DFT results

Compound, Space group, Functional, Energy relative to the composition-weighted average of MgPd5Al2 and MgPd5Ga2 in their I4/mmm forms [meV per atom]
MgPd5AlGa, Fmm2, PET-OMat-S (machine-learned potential), 0.153